SnBiSbTe4, ultrathin sheet, two layers, turned 180°, Te over Sb / rev-vdW-DF2 / ionisation energy 5.00 eV
RbLiSe2 (P63/mmc) / DFT (PBEsol) / CBM effective mass 0.61 m_e
TiGeO4 (Pmma, No. 51), 2 + 2 superlattice / DFT (PBEsol) / average ε∞ 5.318 / mean long-wavelength refractive index 2.306
gallium selenide, ultrathin sheet / PBE+D3(BJ) / unit cell dimension a 3.776 Å / average nearest-neighbour interatomic distance 2.469 Å / vertical height h between the lowest and highest atoms 4.835 Å
In3NPSb (P3m1, No. 156) / DFT (PBEsol) / D(E) averaged from about 0.4 eV below to about 0.4 eV above EF 0.223 states/eV per atom
Al4P2AsSb (Cm, No. 8) / DFT (PBEsol) / average volume per atom 23.1 Å^3/atom
ScAg2Al (Fm-3m) / LDA (VWN) / calculated energy gap 0.00 eV
AlGaAsSb (Pm, No. 6), 2 + 2 superlattice / DFT (PBE) / calculated energy gap 0.00 eV
ZrNbN2 (C2/m) / DFT (PBEsol) / average volume per atom 11.1 Å^3/atom
bcc iron / revPBE / D(E) averaged from about 0.4 eV below to about 0.4 eV above EF 0.902 states/eV per atom / near-EF spin polarization 37.48 % / largest local magnetic moment (spin contribution) 2.170 μB [measured: ordered moment 2.175 μB (α, for Fe, 300 K, spin moment)]
IrPt (P-3m1, No. 164), 4 + 4 superlattice / DFT (PBE) / average volume per atom 15.1 Å^3/atom
BTaO4 (I41/amd) / GW (G₀W₀@PBEsol) / calculated energy gap 5.30 eV
Cs2AgAuO2 (Amm2, No. 38), 2 + 2 superlattice / r2SCAN meta-GGA / ρ_calc 5.506 g cm⁻³ / average nearest-neighbour interatomic distance 2.353 Å / unit cell dimension a 11.37 Å / cell length b 5.823 Å / length of lattice vector c 10.98 Å / mean Au–neighbor distance (2 nearest neighbors) 2.025 Å
indium monosulfide, ultrathin sheet, two layers, parallel, S over S / DFT-LDA / ionisation energy 6.38 eV
GeSi2C3 (P63mc, No. 186) / PET-OMat-S (machine-learned potential) / formation energy per atom -0.04 eV/atom
Bi2SeTe2, ultrathin sheet, two layers, parallel, Te over Bi / rev-vdW-DF2 (remark: doubtful) / CBM depth below vacuum 5.34 eV